Computed values

According to DFT (r2SCAN), intermetallic La5Zn2Ga5 [C2/m] has an average Bader volume per La atom of 25.1 Å^3, an average Bader volume per Zn atom of 20.1 Å^3 and an average Bader volume per Ga atom of 28.1 Å^3.

According to DFT (r2SCAN), intermetallic CuInGa5 [P4/mmm] has an average Bader volume per Cu atom of 14.5 Å^3, an average Bader volume per In atom of 21.2 Å^3 and an average Bader volume per Ga atom of 18.7 Å^3.

At the DFT (r2SCAN) level, the zirconium titanium sulfide ZrTi2S [Pnma] shows an average Bader volume per Zr atom of 17.6 Å^3, an average Bader volume per Ti atom of 14.3 Å^3 and an average Bader volume per S atom of 19.4 Å^3.

At the r2SCAN+U level, MgNi2O4 [Cm] shows an average Bader volume per Mg atom of 4.9 Å^3, an average Bader volume per Ni atom of 7.9 Å^3 and an average Bader volume per O atom of 12.1 Å^3.

At the DFT (r2SCAN) level, the rubidium mercury gallium fluoride RbHgGaF6 [P312] shows an average Bader volume per Rb atom of 27.6 Å^3, an average Bader volume per Hg atom of 19.6 Å^3, an average Bader volume per Ga atom of 6.5 Å^3 and an average Bader volume per F atom of 16.2 Å^3.

At the DFT (r2SCAN) level, Sc4CoPt2Zn [R-3m] shows an average Bader volume per Sc atom of 10.6 Å^3, an average Bader volume per Co atom of 19.2 Å^3, an average Bader volume per Pt atom of 29.0 Å^3 and an average Bader volume per Zn atom of 19.3 Å^3.

According to DFT (r2SCAN), intermetallic Pd4Pt4In [I4/mmm] has an average Bader volume per Pd atom of 14.8 Å^3, an average Bader volume per Pt atom of 16.7 Å^3 and an average Bader volume per In atom of 13.4 Å^3.

According to r2SCAN+rVV10, C6H7IN2S [P-1] has an average Bader volume per C atom of 9.8 Å^3, an average Bader volume per H atom of 4.5 Å^3, an average Bader volume per N atom of 15.1 Å^3, an average Bader volume per S atom of 31.6 Å^3 and an average Bader volume per I atom of 52.5 Å^3.